Simulation summary

At the r²SCAN level, Al3YN4 in Cm, #8 shows a largest linear electro-optic coefficient of 2.48 pm/V, a largest EO figure of merit n³r of 28.1 pm/V and a largest n³r divided by the dielectric constant along the field of 2.66 pm/V.